DFT results

Ag$_2$PbSnCl$_6$ (space group R3)
functional: WC
mean atomic volume: 27.0 Å3/atom

HgCd$_2$Zn$_3$Te$_6$ (space group P3m1)
functional: HISS+SOC
electron effective mass m*: 0.10 m₀

LiSnAs (space group R-3m)
functional: r2SCAN+D3(BJ)
remark: doubtful: it includes the strain energy of another functional's geometry
E$_{form}$: -0.45 eV per atom

BaSrSnGe (space group Amm2)
functional: hybrid DFT (HSE06)
E$_{form}$: -0.69 eV per atom

CdHg$_2$Zn$_2$Te$_5$ (space group Imm2)
functional: r2SCAN0
calculated band gap: 1.73 eV

chlorotrifluoromethane (CClF$_3$) (space group Cmc2$_1$), at 8 GPa
functional: BLYP+D3(BJ)
remark: without LO-TO splitting
highest phonon wavenumber at q = 0 (without LO–TO splitting): 1090 cm-1

TiCu$_3$ (space group Pmmn), -2% uniaxial strain along [010]
functional: DFT (PBEsol)
lowest optical phonon frequency at Γ (imaginary shown as negative): 115.9 cm-1

Rh$_2$ZnAl (space group Fm-3m)
functional: hybrid DFT (HSE06)
remark: without LO-TO splitting
highest phonon wavenumber at q = 0 (without LO–TO splitting): 300 cm-1

Cu4Hg2SiGeS8 (space group Pm)
functional: PET-OMAD-S (machine-learned potential)
E$_{form}$: -0.39 eV per atom

Hf$_3$Rh$_2$Cu (space group P4/mmm)
functional: MS-PBEl
electronic density of states near the Fermi level (within about 0.2 eV): 0.715 states/eV per atom

Mg$_3$Ta$_2$NbN$_6$ (space group C2/m)
functional: TM
remark: doubtful: it includes the strain energy of another functional's geometry
E$_{form}$: -1.17 eV per atom

RbLiO (space group P4/nmm)
functional: DFT (PBEsol)
B$_0$: 10 GPa

Sr$_2$CaIn$_2$As$_4$ (space group C2/m)
functional: optB88-vdW
remark: doubtful: it includes the strain energy of another functional's geometry
E$_{form}$: -0.85 eV per atom

HfNbIn (space group I4mm)
functional: rev-vdW-DF2
electronic density of states near the Fermi level (within about 0.2 eV): 1.103 states/eV per atom
avg. Fermi velocity v$_F$: 2.353 10⁵ m/s

La2Ni2AsP (space group P-6m2)
functional: MACE-MPA-0 (machine-learned potential)
B$_0$: 96 GPa

VGa$_2$F$_4$ (space group I4/mmm)
functional: MACE-MPA-0 (machine-learned potential)
C$_{44}$: 14.20 GPa
Hill-averaged Poisson ratio: 0.272
aggregate compressional wave velocity V$_P$: 4.792 km s⁻¹
isotropic aggregate V$_S$: 2.683 km s⁻¹
Debye temperature derived from elastic moduli: 339.7 K

W4S7Se (space group Cm)
functional: r2SCAN+D3(BJ)
lowest optical phonon frequency at Γ (imaginary shown as negative): 25.07 cm-1

RbH$_2$I (space group Pmmn)
functional: r2SCAN+D3(BJ)
remark: without LO-TO splitting
highest phonon wavenumber at q = 0 (without LO–TO splitting): 4342 cm-1

selenium disulfide (SeS$_2$) (space group C2)
functional: r2SCAN+rVV10
calculated band gap: 1.69 eV

Zn$_2$SnPbSb$_4$ (space group I-4)
functional: r2SCAN+rVV10
electronic density of states near the Fermi level (within about 0.4 eV): 0.096 states/eV per atom

Ca$_4$Pd$_4$ZnCd (space group C2/m)
functional: DFT (r2SCAN)
density: 5.782 g/cm3
mean nearest-neighbour distance: 2.767 Å
lattice constant a: 7.238 Å
unit cell dimension b: 8.711 Å
lattice parameter c: 7.246 Å
lattice parameter β (conventional cell): 106.2 deg

gamma-indium monoselenide
functional: B3LYP
calculated minimum direct band gap: 1.344 eV
measured: smallest direct gap = 1.35 eV (rhombohedral)

SrPt4Ag (space group F-43m)
functional: PET-MAD-S 1.6 (machine-learned potential)
E$_{form}$: -0.55 eV per atom

Sr2CuInO3S (space group P4/nmm)
functional: hybrid DFT (HSE06)
remark: without LO-TO splitting
highest phonon wavenumber at q = 0 (without LO–TO splitting): 649 cm-1